{"compound": "gaseous LaCl2(OtBu)", "system": "name: (tert-butoxo)dichlorolanthanum", "method": "ωB97M-V//ωB97X-D3(BJ)", "O 2p weight in the hole orbital created by vertical ionization [%]": 60, "C 2p weight in the hole orbital created by vertical ionization [%]": 21, "Cl 3p weight in the hole orbital created by vertical ionization [%]": 8, "r_rms (ionized orbital, vertical ionization) [Å]": 1.9}